zinc diselenite (Pbcn, no. 60), neutral vacancy on the Se sublattice, supercell size: 32 atoms by r²SCAN -> net spin moment of the cell 1.997 μB, largest spin moment on one atom 1.081 μB
indium monotelluride, Pb incorporated on the In sublattice in a sheet, 5.56% Pb-doped by GGA-PBE (remark: doubtful) -> net spin moment of the cell 0.500 μB, largest spin moment on one atom 0.066 μB
Li$_{5}$NCl$_{2}$ (R$\bar{3}$m, no. 166), Si incorporated on the N sublattice, site fraction 1/4 by AM05 (remark: doubtful: the moment doesn't fit the electron count, so bands are partly filled on this k-mesh) -> net spin moment of the cell 0.567 μB, largest spin moment on one atom 0.117 μB
β-gallium oxide (C2/m, no. 12), Hg incorporated on the Ga sublattice (4-fold site), 25% Hg-doped by WC -> net spin moment of the cell 0.989 μB, largest spin moment on one atom 0.420 μB